## Rh (Fm-3m), solute Mn on the (111) surface, unreconstructed, with the B step (close-packed, with a triangular microfacet), on the vicinal (332) surface with terraces 12.3 Å wide, one Mn per 8.0 Å of step, with Mn in place of a top-layer Rh atom in the terrace's middle
RPBE on rescaled PBEsol geometries results
local magnetic moment on Mn: 3.7 μ_B